Simulation summary

transition-state theory on RPBE with r²SCAN+rVV10's prefactor predicts that a single Cu adatom on the Mo(110) surface alloy with 25 at.% Sn in the outermost layer (remark: not checked against measurements; the added element's arrangement is assumed) has a rate constant k_hop(25 °C) per path, easiest direction of 880 s⁻¹, a rate constant k_hop(100 °C) per path, easiest direction of 72000 s⁻¹, a rate constant k_hop(250 °C) per path, easiest direction of 1.1e+07 s⁻¹ and a rate constant k_hop(400 °C) per path, easiest direction of 1.8e+08 s⁻¹.
transition-state theory on PBEsol with r²SCAN+rVV10's prefactor gives a single Cu adatom on one layer of pseudomorphic Rh on Ru(0001) (remark: not checked against measurements; the added element's arrangement is assumed; only a scale, as the barrier is under 3 kT) a rate constant k_hop(250 °C) per path, easiest direction of 1.7e+11 s⁻¹ and a rate constant k_hop(400 °C) per path, easiest direction of 2.9e+11 s⁻¹.